Na2PtO2 (Immm, orthorhombic)
functional: r²SCAN
net magnetic moment: 0.0 μB/atom

Ti4CuN2 (Cmcm, orthorhombic)
functional: r²SCAN
net magnetic moment: 0.0 μB/atom

Y2BC2 (I4/mmm, tetragonal)
functional: optB86b-vdW
net magnetic moment: 0.0 μB/atom

Tl2Hg5Te8 (I-4m2)
functional: r²SCAN+rVV10
net magnetic moment: 0.0 μB/atom

RbGeIO6 (P312, trigonal)
functional: r²SCAN+rVV10
net magnetic moment: 0.0 μB/atom

Sr12Al14O33 (P1, triclinic)
functional: r²SCAN0
net magnetic moment: 0.0 μB/atom

ScRu4Ga3 (Im-3m, cubic)
functional: r²SCAN
remark: the magnetic order is undecided
net magnetic moment: 0.1 μB/atom

NaBa3O2 (P21/m, monoclinic)
functional: r²SCAN
net magnetic moment: 0.0 μB/atom